Calculated properties

Formula	Space group	System	Method	Result
ordered CoSi0.5Ge0.5	Pm	4/4 superlattice	DFT (LDA)	calculated band gap 0.0 eV
SrAuP	I-4m2	-	DFT-PBEsol	mean atomic volume 23 A^3/atom